With r2SCAN+rVV10, we obtain for the reaction Si2H6(g) + H* → SiH3* + SiH4(g) (exchange with a surface group; the molecule's Si atom gives one of its own H atoms to the leaving group, and takes the surface's) at a surface Ge atom on H-terminated Ge(111) (1.25 nm² supercell) a length of the new Si-Ge bond in the product of 2.38 Å and a length of the new Si-H bond in the product of 1.49 Å. Calculations on the reaction SiH3CH3(g) → SiH3* + CH3* (dissociative adsorption) at neighbouring atoms of two dimers in one row (bare Ge and bare Ge) on Si(001)-(2×1):H surface, apart from the reacting sites (2.36 nm² supercell) with r2SCAN+rVV10 yield a length of the new Si-Ge bond in the product of 2.38 Å and a length of the new C-Ge bond in the product of 1.97 Å.